CrFe4B2Si in I4/mcm, at 5 GPa | MACE-MPA-0 (machine-learned potential) | atomic volume: 9.4 A^3/atom
MgHgTe10 in C2/m | DFT-PBEsol | mean first-shell distance at the Te site: 3.010 Å